Calculated properties

* rhombohedral Cu$_{2}$Zn$_{3}$ (space group R-3m): HSE computed band gap 0.00 eV
* high-pressure δ-V$_{2}$O$_{5}$, +4.5% biaxial strain in the (010) plane, other dimensions held: r²SCAN mean distance to the nearest neighbour 1.689 Å, shortest distance from O to its first shell of neighbours 1.627 Å, longest distance from O to its first shell of neighbours 1.821 Å